DFT (r2SCAN) gives a Zn atom (bonded to 4 O; 2.52 Å from the defect) at interstitial H (charge +1; as a hydroxyl; nearest metals Zn at 2.5 Å, Zn at 2.5 Å, In at 2.8 Å, In at 2.8 Å and Ga at 2.9 Å) in InGaZnO4 (amorphous, low density, 5.24 g/cm³) (remark: not checked against measurements; a learned potential made the glass; includes a lasting rearrangement of the glass; without the cell's charged background, about 0.2 eV higher per unit of positive charge; with the core hole its sign may differ) a Zn 1s binding energy shift in the initial-state approximation, relative to the Zn mean in the pristine film of -0.07 eV and an initial-state chemical shift of the Zn 1s XPS binding energy from the same atom's defect-free value of -0.21 eV.